Calculations on KLiTlGaF$_6$ [F-43m, no. 216] with r²SCAN yield a theoretical band gap of 5.45 eV.